Computed values

| Crystal | Space group | Case | Functional | Remark | Result |
|---|---|---|---|---|---|
| monoclinic Pb3 S4 Sn1 | P2_1/m | - | r2SCAN | - | calculated largest energy gap near the Fermi level 0.842 eV; calculated energy of the lowest unoccupied state relative to the highest occupied state 0.842 eV |
| tetragonal Fe4 Hf5 Ta1(110) slab | P4/mmm | film 4.4 angstroms in thickness | HSE06 | doubtful: it includes the strain energy of another functional's geometry | γ_surf 2.51 J m-2 |
| monoclinic F1 Fe1 O3 Se1 | P2_1/c | - | PBEsol | not the ground state | maximum spin magnetic moment on a single atom 3.886 μB |
| hexagonal As1 Fr3 | P6_3/mmc | - | HISS | - | average DOS within approximately ±0.2 eV of the Fermi level 0.428 states/eV per atom |